Simulation summary

Formula  System  Functional  Remark  Transition-state destabilization relative to the clean surface, both energies referenced to the gas (positive = less stable) [eV]
dissociation of adsorbed COOH into adsorbed CO2 and H on CO-precovered Rh(211) (5.6 CO per nm²)  1.07 nm² of surface per periodic cell  r2SCAN+rVV10//rev-vdW-DF2  the same calculation in rev-vdW-DF2 missed its lab check on clean surfaces' barriers; the barrier may be too high, as the path starts above the reactants' lowest state; the slab's lower magnetic state isn't used; it binds differently on the clean surface  0.21
reaction Ni(CH2CHCH2)(Cp)* → Ni(cyclo[CCHCHCHCH])(CH2CHCH2)* + H* on Ni/Si-terminated NiSi(111) precovered with 2.6 N(CH3)2 per nm²  1.16 nm² of surface per periodic cell  optB88-vdW//rev-vdW-DF2  the same calculation in rev-vdW-DF2 missed its lab check on clean surfaces' barriers; the barrier may be too high, as the path starts above the reactants' lowest state; the layer rearranges into a higher form than its reference, and a lower one may exist; it binds differently on the clean surface  0.65
step H2O* → OH* + H* on hfac-precovered Ir(111) (1.9 hfac/nm²)  1.61 nm² cell, hfac: hexafluoroacetylacetonate  r2SCAN+rVV10//rev-vdW-DF2  the same calculation in rev-vdW-DF2 missed its lab check on clean surfaces' barriers; the layer rearranges into a higher form than its reference, and a lower one may exist; the clean surface's cell may differ in width  -0.19
reaction HCOOH* → HCO* + OH* on Ru(0001) precovered with 1.9 (MeCp) per nm²  1.59 nm² of surface per periodic cell  r2SCAN+rVV10//rev-vdW-DF2  the same calculation in rev-vdW-DF2 missed its lab check on clean surfaces' barriers; the clean surface's cell may differ in width  0.10
elementary step MoO2F2* → MoOF2* + O* on O-covered Mo(110) with 10.7 preadsorbed O atoms per nm²  1.12 nm² of surface per periodic cell  RPBE//rev-vdW-DF2  the layer has a lower arrangement that the search missed; the barrier may be far too high, as the path may not begin at the reactant's lowest pose; the layer rearranges into a higher form than its reference, and a lower one may exist; the clean surface was searched harder than the layer  2.70
reaction Al(N(CH3)2)3* → Al(N(CH3)2)2* + N(CH3)2* on Al/Ni-terminated NiAl(110) precovered with 4.3 N(CH3)2 per nm²  1.64 nm² of surface per periodic cell  rev-vdW-DF2  this method missed its lab check on clean surfaces' barriers; the barrier may be far too high, as the path may not begin at the reactant's lowest pose; the saddle has no imaginary mode on a rigid slab; the layer rearranges into a higher form than its reference, and a lower one may exist; the search may have missed a lower arrangement of the layer; it binds differently on the clean surface  3.63
the reaction (Cp)* → cyclo[CCHCHCHCH]* + H* on Si-terminated NiSi2(111) precovered with 15.6 Si per nm²  1.15 nm² cell  r2SCAN+rVV10//rev-vdW-DF2  the same calculation in rev-vdW-DF2 missed its lab check on clean surfaces' barriers; the barrier may be too high, as the path starts above the reactants' lowest state; the surface itself rearranges  0.70
the reaction SiH3CH3* → CH3* + SiH3* on Si-terminated Mo3Si(110) precovered with 8.9 Si per nm²  1.35 nm² cell  optB88-vdW//rev-vdW-DF2  the same calculation in rev-vdW-DF2 missed its lab check on clean surfaces' barriers; the surface itself rearranges; it binds differently on the clean surface  1.37
reaction WCl6* + Si* -> WCl5* + SiCl* on silicon-terminated tetragonal WSi2(112) precovered with 14.5 Si/nm²  1.24 nm² of surface per periodic cell  r2SCAN+rVV10//rev-vdW-DF2  the same calculation in rev-vdW-DF2 missed its lab check on clean surfaces' barriers; the surface itself rearranges; the search may have missed a lower arrangement of the layer  0.29
reaction Co(iPr-amd)2* → Co(CH3CH(CH2)NC(CH3)NCH(CH3)CH3)(iPr-amd)* + H* on Co/Si-terminated CoSi(100) precovered with 0.6 iPr-amd per nm²  1.56 nm² cell, iPr-amd: N,N'-diisopropylacetamidinate  RPBE//rev-vdW-DF2  the barrier may be far too high, as the path may not begin at the reactant's lowest pose; the clean surface was searched harder than the layer; may be bound too weakly, as this method favours another spin; it binds differently on the clean surface  3.53